DFT results

At the LDA level, a (110)-cut slab of GePtRu3Si3 (~11 Å thick, outermost Si replaced by Ga) shows a density of states within about 0.2 eV of the Fermi level of 0.378 states/eV per atom.

At the r2SCAN+SOC level, the (100) surface of Sr2Cu2Zn (Immm) (6.3 Å film) shows a density of states within about 0.2 eV of the Fermi level of 0.635 states/eV per atom.